Computed values

We ran PBE+D3(BJ) on tetragonal Sb2OSe2 [P4/nmm] (-2% uniaxial strain parallel to [100]) and found that its V/N is 21.8 Å^3/atom.

When monoclinic ScInAlN3 [C2/m] is calculated with PET-OMAD-S (machine-learned potential), the V/N is 10.7 Å^3/atom.

When orthorhombic PtNiGeSi [Pmn21] (+1.6% uniaxial strain parallel to [001]) is calculated with CHGNet 0.3.0 (machine-learned potential), the V/N is 14.6 Å^3/atom.

We ran r²SCAN on Cd5HgS3Te3 [P3m1] (-1% biaxial strain in the (11-20) plane) and found that its V/N is 30.0 Å^3/atom.